DFT results

* α-quartz GeO2 in P3121, trigonal: DFT (PBE) (remark: doubtful) hole mass (harmonic mean over directions) 4.498 m_e
* tetragonal Sr2TiSnO6 in I4/m, tetragonal, -3% biaxial strain in the (100) plane: optB88-vdW (remark: doubtful) hole mass (harmonic mean over directions) 1.684 m_e